DFT (PBE) run on calcium cadmium sulfide (CaCd₂S₃) in Cmmm (remark: doubtful: it includes the strain energy of another functional's geometry) finished: E_f = -0.75 eV atom⁻¹
DFT (r2SCAN) run on intermetallic TiTa in P3m1 finished: E_f = 0.16 eV atom⁻¹
DFT (r2SCAN) run on Li2GaAlO4 in C2/m finished: E_f = -2.57 eV atom⁻¹
DFT (PBEsol) run on intermetallic PdCoNi₆ in P4/mmm finished: E_f = 0.02 eV atom⁻¹
DFT (r2SCAN) run on Nb₄CN₂ in I4/mmm finished: E_f = -1.01 eV atom⁻¹
DFT (r2SCAN) run on strontium niobium tin oxide (Sr₂NbSnO₆) in P4/mmm finished: E_f = -2.75 eV atom⁻¹
DFT (PBEsol) run on zirconium nitride (ZrN) in P6₃/mmc (remark: doubtful) finished: E_f = -1.76 eV atom⁻¹ [experiment: ZrN (B1, Fm-3m): formation enthalpy = -365.5 kJ/mol]
SCAN run on calcium lead tin oxide (CaPbSn₂O₆) in P4/mmm (remark: doubtful: it includes the strain energy of another functional's geometry) finished: E_f = -1.99 eV atom⁻¹
DFT (PBEsol) run on Pb3Si in P-6m2 finished: E_f = 0.31 eV atom⁻¹
rev-vdW-DF2 run on Si₄C₃Ge in P3m1 finished: E_f = 0.03 eV atom⁻¹
PET-MAD-S 1.6 (machine-learned potential) run on Hf2TaNbN4 in P-6m2 finished: E_f = -1.63 eV atom⁻¹
MACE-MPA-0 (machine-learned potential) run on platinum iridium nickel silicide (PtIrNi₂Si₄) in Pm finished: E_f = -0.60 eV atom⁻¹